DFT results

When the aqueous cleavage of the Si-N bond of Si(NHSiH3)2F-NHSiH3 (a cluster model of silicon nitride) by NH2OH (by its O) (3 further explicit waters, etchant at 1 mol/L, associative path) is calculated with LC-ωPBE-D3(BJ)/SMD//B3LYP-D4 (remark: this method missed its lab check), the Gibbs free energy of the reactant complex relative to the separated reactants at 25 °C is 30.5 kJ/mol, the ΔG‡(TS1) vs. separated reactants (Si–O formation, 25 °C) is 46.7 kJ/mol, the relative Gibbs energy of intermediate 1 (adduct, 25 °C, separated reactants = 0) is 23.6 kJ/mol, the G(TS2) − G(separated reactants) for H transfer at 25 °C is 65.8 kJ/mol, the ΔG(IM2) relative to isolated reactants (adduct, T = 25 °C) is 30.6 kJ/mol and the relative Gibbs energy of intermediate 3 (adduct, 25 °C, separated reactants = 0) is 26.3 kJ/mol.
When breaking of the Ge–O bond in the GeO2 model compound Ge(OH)3-OGe(OH)3 by the HO2⁻ ion (its O–O bond remaining unbroken) under aqueous conditions (3 further explicit waters, etchant at 1 mol/L, associative path) is calculated with LC-ωPBE-D3(BJ)/SMD//B3LYP-D4 (remark: this method missed its lab check), the Gibbs free energy of the reactant complex relative to the separated reactants at 25 °C is -14.1 kJ/mol, the Gibbs free energy difference ΔG at 25 °C of transition state 1 (Ge-O formation accompanied by H transfer) with respect to the sum of the isolated reactants is 4.4 kJ/mol, the ΔG(INT) vs. separated reactants (adduct, 25 °C) is -23.6 kJ/mol, the relative free energy of TS2 at 25 °C (Ge-O cleavage, separated reactants taken as zero) is 19.7 kJ/mol and the Gibbs free energy of the product complex relative to the separated reactants at 25 °C is -21.0 kJ/mol.
When the aqueous cleavage of the Si-Ge bond of SiH2(GeH3)-GeH3 (a cluster model of SiGe) by F⁻ (3 further explicit waters, etchant at 1 mol/L, associative path) is calculated with PBE0-D3(BJ)/SMD//B3LYP-D4 (remark: this method missed its lab check), the Gibbs free energy of the reactant complex relative to the separated reactants at 25 °C is 34.1 kJ/mol, the ΔG‡(TS1) vs. separated reactants (Si–F formation, 25 °C) is 60.5 kJ/mol, the relative Gibbs energy of intermediate 1 (adduct, 25 °C, separated reactants = 0) is 52.8 kJ/mol, the Gibbs free energy of the second intermediate (bond cleaved, new group on the central atom) relative to the separated reactants at 25 °C is 78.2 kJ/mol, the Gibbs energy at 25 °C of the third reaction intermediate (bond broken, new group bonded to the center) minus that of the separated reactants is 77.3 kJ/mol and the TS4 Gibbs energy ΔG referenced to the separate reactants at 25 °C (transfer of hydrogen) is 87.0 kJ/mol.
When the aqueous cleavage of the Al-N bond of Al(OH)2(H2O)-NHAl(OH)2(H2O) (a cluster model of AlN) by H3PO4 (3 further explicit waters, etchant at 1 mol/L, a path on which the metal first binds the new group) is calculated with ωB97M-V/SMD//B3LYP-D4 (remark: this method missed its lab check; includes the metal's uptake of water; the metal may hold too few waters; forms with a further bridge, which can be much lower, were left out), the Gibbs free energy of the reactant complex relative to the separated reactants at 25 °C is -13.4 kJ/mol, the ΔG‡(TS1) vs. separated reactants (Al–O formation, 25 °C) is -3.8 kJ/mol, the Gibbs free energy change from the separated reactants to the bond-intact intermediate bearing a new non-water ligand on the metal center at 25 °C is -57.7 kJ/mol, the relative free energy of TS2 at 25 °C (Al-N cleavage, separated reactants taken as zero) is -3.1 kJ/mol and the Gibbs free energy of the product complex relative to the separated reactants at 25 °C is -85.3 kJ/mol.
We ran LC-ωPBE-D3(BJ)/SMD//B3LYP-D4 on HCl-induced rupture of the Zn–O bond of Zn(OH)(H2O)2–OIn(OH)2(H2O) in aqueous medium (cluster representing an oxide of In, Ga, Zn or Sn, like IGZO or ITO) (3 further explicit waters, etchant at 1 mol/L, its parts already together, a path on which the metal first binds the new group) (remark: this method missed its lab check; includes the metal's uptake of water; the metal may hold too few waters; forms with a further bridge, which can be much lower, were left out) and found that its Gibbs free energy of the reactant complex relative to the separated reactants at 25 °C is -56.2 kJ/mol, its ΔG‡(TS1) vs. separated reactants (Zn–Cl formation, 25 °C) is -46.1 kJ/mol, its Gibbs free energy change from the separated reactants to the bond-intact intermediate bearing a new non-water ligand on the metal center at 25 °C is -80.0 kJ/mol, its relative free energy of TS2 at 25 °C (Zn-O cleavage, separated reactants taken as zero) is -49.9 kJ/mol and its Gibbs free energy of the product complex relative to the separated reactants at 25 °C is -72.9 kJ/mol.
We ran ωB97M-V/C-PCM//B3LYP-D4 on the cleavage of the Ta–O bond by H3PO4 in water for the TaO(OH)2-OTaO(OH)2 cluster model of Ta2O5 (3 further explicit waters, etchant at 1 mol/L, a path on which the metal first binds the new group) (remark: this method missed its lab check; includes the metal's uptake of water; the metal may hold too few waters; forms with a further bridge, which can be much lower, were left out) and found that its Gibbs free energy of the reactant complex relative to the separated reactants at 25 °C is -105.9 kJ/mol, its ΔG‡(TS1) vs. separated reactants (Ta–O formation, 25 °C) is -91.8 kJ/mol, its Gibbs free energy of the first intermediate (bond intact, new non-water ligand on the metal) relative to the separated reactants at 25 °C is -143.1 kJ/mol, its ΔG(separated reactants → TS2) at 25 °C with 2 H transfers in TS2 is -87.0 kJ/mol, its Gibbs free energy change at 25 °C from the separated reactants to the second intermediate, with the bond intact and a new non-water ligand on the metal center is -145.1 kJ/mol and its Gibbs energy ΔG of the Ta–O bond-breaking transition state TS3 at 25 °C referenced to infinitely separated reactants is -87.1 kJ/mol.
When the aqueous cleavage of the Ge-Ge bond of GeH2(GeH3)-GeH3 (a cluster model of germanium) by acid hydrolysis with H3O⁺ (3 further explicit waters, etchant at 1 mol/L, direct path with no adduct) is calculated with r2SCAN-D4/SMD//B3LYP-D4 (remark: this method missed its lab check), the Gibbs free energy of the reactant complex relative to the separated reactants at 25 °C is 33.6 kJ/mol, the Gibbs energy at 25 °C of the activated complex (forming Ge···O, breaking Ge···Ge, transfer of 2 H) minus that of the isolated reactants is 181.7 kJ/mol and the Gibbs free energy of the product complex relative to the separated reactants at 25 °C is 54.8 kJ/mol.
When the aqueous cleavage of the Si-N bond of Si(NH2)3-NHCH3 (a cluster model of SiCN) by HF2⁻ (3 further explicit waters, etchant at 1 mol/L, associative path) is calculated with ωB97M-V/SMD//B3LYP-D4 (remark: this method missed its lab check), the Gibbs free energy of the reactant complex relative to the separated reactants at 25 °C is 8.4 kJ/mol, the ΔG‡(TS1) vs. separated reactants (Si–F formation, 25 °C) is 29.3 kJ/mol, the ΔG(INT) vs. separated reactants (adduct, 25 °C) is -28.9 kJ/mol, the relative free energy of TS2 at 25 °C (Si-N cleavage, separated reactants taken as zero) is -9.2 kJ/mol and the Gibbs free energy of the product complex relative to the separated reactants at 25 °C is -51.1 kJ/mol.
When the aqueous cleavage of the Si-O bond of SiH2(OH)-OSiH3 (a cluster model of hydrogen silsesquioxane) by H3PO4 (3 further explicit waters, etchant at 1 mol/L, associative path) is calculated with PBE0-D3(BJ)/SMD//B3LYP-D4 (remark: this method missed its lab check), the Gibbs free energy of the reactant complex relative to the separated reactants at 25 °C is 15.1 kJ/mol, the ΔG‡(TS1) vs. separated reactants (Si–O formation, 25 °C) is 64.1 kJ/mol, the ΔG(INT) vs. separated reactants (adduct, 25 °C) is 57.5 kJ/mol, the free-energy change from the separated reactants to the second transition state (Si–O bond scission accompanied by hydrogen transfer) at 25 °C is 57.3 kJ/mol and the Gibbs free energy of the product complex relative to the separated reactants at 25 °C is 28.7 kJ/mol.
When the HF-promoted cleavage of the Si–F bond by H2O in aqueous Si(OSiH3)2(OH)–F (a model cluster for fluorinated SiO2) (3 further explicit waters, etchant at 1 mol/L, associative path) is calculated with ωB97M-V/C-PCM//B3LYP-D4 (remark: this method missed its lab check), the Gibbs free energy of the reactant complex relative to the separated reactants at 25 °C is 29.7 kJ/mol, the ΔG‡(TS1) vs. separated reactants (Si–O formation, 25 °C) is 55.4 kJ/mol, the relative Gibbs energy of intermediate 1 (adduct, 25 °C, separated reactants = 0) is 44.1 kJ/mol, the ΔG(IM2) relative to isolated reactants (adduct, T = 25 °C) is 71.5 kJ/mol, the Gibbs free energy of TS3 (Si-F bond cleavage and H transfer) relative to the separated reactants at 25 °C is 87.9 kJ/mol and the Gibbs free energy of the product complex relative to the separated reactants at 25 °C is 39.4 kJ/mol.
When the aqueous cleavage of the Ge-O bond of Ge(OH)3-OGe(OH)3 (a cluster model of GeO2) by NH3 (3 further explicit waters, etchant at 1 mol/L, associative path) is calculated with PBE0-D3(BJ)/SMD//B3LYP-D4 (remark: this method missed its lab check), the Gibbs free energy of the reactant complex relative to the separated reactants at 25 °C is 2.9 kJ/mol, the ΔG‡(TS1) vs. separated reactants (Ge–N formation, 25 °C) is 27.5 kJ/mol, the relative Gibbs energy of intermediate 1 (adduct, 25 °C, separated reactants = 0) is 1.9 kJ/mol, the G_rel(TS2) at 25 °C (Ge–O bond making, isolated reactants = 0) is 34.1 kJ/mol, the ΔG(IM2) relative to isolated reactants (adduct, T = 25 °C) is 27.9 kJ/mol and the Gibbs free energy change at 25 °C from the separated reactants to the third transition state (2 H transfers) is 56.6 kJ/mol.
When the aqueous cleavage of the Ge-Ge bond of Ge(GeH3)(OH)2-GeH3 (a cluster model of germanium) by water (helped by F⁻) (3 further explicit waters, etchant at 1 mol/L, direct path with no adduct) is calculated with r2SCAN-D4/SMD//B3LYP-D4 (remark: this method missed its lab check), the Gibbs free energy of the reactant complex relative to the separated reactants at 25 °C is 7.0 kJ/mol, the Gibbs free energy of TS1 (Ge–O formation, Ge–Ge cleavage and H transfer) relative to the separated reactants at 25 °C is 108.2 kJ/mol, the Gibbs energy of the first intermediate relative to the separated reactants (with the bond broken and a new group on the center, 25 °C) is 96.3 kJ/mol, the Gibbs free energy of the second intermediate (bond cleaved, new group on the central atom) relative to the separated reactants at 25 °C is 100.8 kJ/mol, the Gibbs free energy of TS3 (H transfer) relative to the separated reactants at 25 °C is 95.2 kJ/mol and the Gibbs free energy of the product complex relative to the separated reactants at 25 °C is -1.2 kJ/mol.
We ran ωB97M-V/SMD//B3LYP-D4 on Ge–Ge oxidation by H2O2(aq) in the GeH(GeH3)F-GeH3 cluster model of Ge (3 further explicit waters, etchant at 1 mol/L, multistep oxidation) (remark: this method missed its lab check) and found that its Gibbs free energy of the reactant complex relative to the separated reactants at 25 °C is 25.9 kJ/mol, its ΔG(INT) vs. separated reactants (adduct, 25 °C) is 72.8 kJ/mol, its Gibbs energy of the second transition state relative to the separated reactants (2 Ge-O bonds form, Ge-Ge breaks and O-O breaks, 25 °C) is 132.8 kJ/mol and its Gibbs free energy of the product complex relative to the separated reactants at 25 °C is -352.1 kJ/mol.
We ran ωB97M-V/C-PCM//B3LYP-D4 on the aqueous cleavage of the Ga-Sb bond of GaCl2(H2O)-SbH2 (a cluster model of GaSb) by acid hydrolysis with H3O⁺ (3 further explicit waters, etchant at 1 mol/L, hydrolysis) (remark: this method missed its lab check; includes the metal's uptake of water; the metal may hold too few waters) and found that its Gibbs free energy of the reactant complex relative to the separated reactants at 25 °C is 39.9 kJ/mol, its Gibbs energy of the first transition state relative to the separated reactants (2 H transfers, 25 °C) is 102.7 kJ/mol, its free energy of the intermediate with respect to the isolated reactants at 25 °C (bond unbroken, no new group on the metal center except water) is 89.7 kJ/mol, its relative free energy of TS2 at 25 °C (Ga-Sb cleavage, separated reactants taken as zero) is 94.8 kJ/mol and its Gibbs free energy of the product complex relative to the separated reactants at 25 °C is 49.6 kJ/mol.
When the aqueous cleavage of the Si-O bond of Si(OSiH3)3-OH (a cluster model of SiO2) by HF2⁻ with NH4⁺ (3 further explicit waters, etchant at 1 mol/L, its parts already together, associative path) is calculated with ωB97M-V/SMD//B3LYP-D4 (remark: this method missed its lab check), the Gibbs free energy of the reactant complex relative to the separated reactants at 25 °C is 26.8 kJ/mol, the ΔG‡(TS1) vs. separated reactants (Si–F formation, 25 °C) is 49.2 kJ/mol, the relative Gibbs energy of intermediate 1 (adduct, 25 °C, separated reactants = 0) is 36.5 kJ/mol, the G(TS2) − G(separated reactants) for H transfer at 25 °C is 40.5 kJ/mol, the ΔG(IM2) relative to isolated reactants (adduct, T = 25 °C) is 31.9 kJ/mol and the Gibbs energy ΔG of the Si–O bond-breaking transition state TS3 at 25 °C referenced to infinitely separated reactants is 48.6 kJ/mol.
When the aqueous oxidation of the Ge-Si bond of GeF3-SiH3 (a cluster model of SiGe) by HO2⁻ (3 further explicit waters, etchant at 1 mol/L, multistep oxidation) is calculated with ωB97M-V/C-PCM//B3LYP-D4 (remark: this method missed its lab check), the Gibbs free energy of the reactant complex relative to the separated reactants at 25 °C is 33.3 kJ/mol, the Gibbs energy of the reaction intermediate referenced to the infinitely separated reactants (after bond scission, with no group in its place, 25 °C) is -155.0 kJ/mol, the Gibbs energy of the second transition state relative to the separated reactants (Ge-O forms and O-O breaks, 25 °C) is -81.9 kJ/mol and the Gibbs free energy of the product complex relative to the separated reactants at 25 °C is -532.3 kJ/mol.